DFT results

an N dangling bond (backed by two Si) with S in place of the N near the interface of nitrided SiO2 on Si(110), 0.2 Å into the Si from interface 2 / DFT-r2SCAN (remark: one site in one model; the defect moves or rebonds away from this site; not checked against measurements) / passivation reaction energy (negative if exothermic) exchanging atoms with orthorhombic S8 and N2 molecules (Fermi level at mid-gap of Si) 0.27 eV